DFT results

At the B2GP-PLYP-D3(BJ)//ωB97X-D3(BJ) level, the gas-phase dissociative ionization e⁻ + AuCl(NH3) → AuCl⁺ + NH3 + 2 e⁻ (remark: not checked against measurements) shows a thermochemical threshold at 0 K of 12.42 eV. According to DFT-HSE06, Al on Hf's site in HfO2 (space group Pca21) (charge 0, spin 1/2, about C1 symmetry, nucleus: O with 3 Hf at 2.02 to 2.10 Å, 2.8 Å from the atom with the most spin) (remark: a lower, rearranged state exists; the electron may be partly the host's own) has an atomic p spin population ρp (PAW sphere) of 0.014 electrons. According to LC-ωPBE-D3(BJ)/SMD//B3LYP-D4, the aqueous etch step in which OH⁻ breaks the Si-N bond of Si(NH2)2-NH in silicon nitride modeled as the ring cluster Si(NH2)2NH(SiH2NH)2 (3 further explicit waters, etchant at 1 mol/L, associative path) (remark: this method missed its lab check; in ωB97M-V/SMD it lies below a neighboring minimum, so is no barrier from that side) has a Gibbs free energy of TS3 (H transfer) relative to the separated reactants at 25 °C of 60.9 kJ mol⁻¹. At the optB88-vdW//rev-vdW-DF2 level, atomic Cl adsorbed on Ni/Si-terminated NiSi(111) precovered with 13.0 Si per nm² (1.16 nm² cell) (remark: the same calculation in rev-vdW-DF2 missed its lab check on clean surfaces) shows an adsorption energy (negative values indicate binding) of -3.65 eV and an adsorption energy relative to that on the clean surface (positive = destabilized) of 0.16 eV. According to PBE0-D3(BJ)/SMD//B3LYP-D4 with 12 explicit outer waters, [WO(OH)3(H2O)2] = [WO(OH)4(H2O)]⁻ + H⁺ in aqueous solution (remark: the same calculation in ωB97M-V/SMD missed its lab check; the method's mean absolute error on like measurements is 2.2 log units) has a negative base-10 logarithm of the acid dissociation constant at 25 °C of 5.0. According to scalar-relativistic r2SCAN, an isolated system of one neutral chromium atom and one neutral indium atom (lowest electronic state found) has an E(HOMO) at a distance of 0.6 Å of -3.99 eV, an E(HOMO) at a distance of 0.7 Å of -3.67 eV, an E(HOMO) at a distance of 0.8 Å of -3.88 eV, an E(HOMO) at a distance of 0.9 Å of -4.01 eV, an E(HOMO) at a distance of 1 Å of -4.32 eV and an E(HOMO) at a distance of 1.1 Å of -4.39 eV. At the r2SCAN+rVV10 level, acetylacetone (enol) adsorbed on amorphous Al2O3 with 7.2 OH per nm² (coverage 0.90 per nm², intact) (remark: one small patch, and a learned potential made the glass; the surface is metastable, as it has a lower form) shows a shortest O-Al bond length between adsorbate and surface of 1.96 Å and a d_min(H···O) for O-H···O hydrogen bonds donated by the surface of 1.97 Å. At the rev-vdW-DF2//r2SCAN+rVV10 level, the reaction MoOF4 → MoOF3* + F* at a full inhibitor layer of aniline (bound by aniline → C6H6N* + ½ H2; 4.5 per nm²), less one molecule per cell, on bare TiN(100) (1.78 nm² cell) (remark: not checked against measurements) shows a reaction energy to the adsorbed products, relative to the separated reactants of -4.02 eV. According to r2SCAN+rVV10, Lu-doped wurtzite GaN with Lu on 16.7% of cation sites ((0001) film at -1% biaxial strain, one quasi-random Ga40Lu8N48 cell, single domain) has a clamped-ion contribution to the piezoelectric constant e33 of -0.90 C/m², an internal-strain part of the piezoelectric stress constant e33 of 1.93 C/m² and a clamped-ion elastic stiffness constant c33 of 414 GPa. At the ωB97M-V/C-PCM//B3LYP-D4 level, the Si–N bond-breaking reaction of Si(NH2)3-N(SiH3)2 (a cluster representing silicon nitride) with HF and HCl in water (3 further explicit waters, etchant at 1 mol/L, its parts already together, associative path) (remark: this method missed its lab check; probably overstates the barrier, as another protonated group would leave first; ωB97M-V's Si-N barriers are far below those from measured etch rates) shows an effective activation Gibbs energy at 25 °C (maximum rise above the lowest preceding minimum, reactants included) of 91.3 kJ mol⁻¹ and a per-bond log10 TST rate (rate in s⁻¹) for 1 M preassociated etchant at T = 25 °C of -3.2. According to DFT-r2SCAN, an In atom (bonded to 4 O and 1 H; to 5 O without the defect; 1.92 Å from the defect) at an O vacancy holding one H (charge -1; as H on metal; the missing O was bonded to 3 In and 1 Zn; nearest metals Zn at 1.8 Å, In at 2.2 Å, In at 2.7 Å, In at 2.8 Å and In at 3.4 Å) in non-crystalline In–Ga–Zn oxide with [In]:[Ga]:[Zn] = 2:1:1 (remark: such values missed their lab check, which had only other elements; a learned potential made the glass; it may ionize in a larger cell; metals trap two of the electrons, and in HSE06 such forms are almost never as stable as charge +1) has a C_Q (e²qQ/h) of ¹¹⁵In of -175 MHz and a quadrupolar asymmetry parameter ηQ of 0.71. At the r2SCAN+rVV10 level, the reaction N-H* + MoCl5 → N-MoCl4* + HCl at a full inhibitor layer of butylamine (bound by BuNH2 → C4H11N*; 1.7 per nm²), less one molecule per cell, on a-Si3N4 surface bearing 4.3 NH2 groups and 4.3 NH groups per nm² (1.16 nm² cell) (remark: not checked against measurements; its edge-sharing tetrahedra may be unusually reactive; one patch of a glass that a learned potential made; the slab has a lower form) shows a reaction energy to the adsorbed products, relative to the separated reactants of -1.82 eV. According to DFT-HSE06, a Mn-on-Si substitution in zinc-blende Si0.5Ge0.5 (space group #216) (an ordered alloy, in its lowest form at each charge) (remark: not checked against measurements) has an algebraically smallest eigenvalue of Pij, the elastic dipole tensor, in the 0 charge state (positive if the crystal expands) of 0.8 eV, a middle principal value of the elastic dipole tensor Pij at q = 0 (positive = expands the crystal) of 1.5 eV and a largest eigenvalue of the defect force-dipole tensor at charge 0 (positive when the defect expands the lattice) of 8.8 eV. According to ωB97M-V without VV10//ωB97X-D3(BJ), gaseous SeF5 (name: selenium pentafluoride) (remark: not checked against measurements) has a static electronic polarizability (αxx + αyy + αzz)/3 of 5.53 Å³. According to r2SCAN on HSE06 geometries, a defect pair of an O vacancy and an Al-on-Si substitution in α-quartz silica (charge 0, spin 1/2, about C1 symmetry, nucleus: O with 1 Si at 1.60 Å and 1 Al at 1.68 Å, 3.35 Å from the atom with the most spin) (remark: this charge is never the stable one; in a test radical the isotropic part was over 25% off the all-electron value) has a ¹⁷O hyperfine coupling (Axx + Ayy + Azz)/3 of -25.2 MHz and an axial component of the ¹⁷O hyperfine tensor, (A∥ − A_iso)/2 of -5.36 MHz. According to PBEsol ΔSCF on r2SCAN+rVV10 geometries, an N atom (in C8H21N2Si; bonded to H, C and Si) of reacted SiH2(NHtBu)2 (split into C8H21N2Si (on Co and Si) and H (on Co and Si)) on clean CoSi2(111) surface with Si–Co–Si trilayer termination (coverage 0.91 per nm²) (remark: its lab check passed, but had no case like this; other products may be lower) has a binding energy of the N 1s photoemission line (zero at the Fermi level, calibrated using one measured line) of 397.94 eV.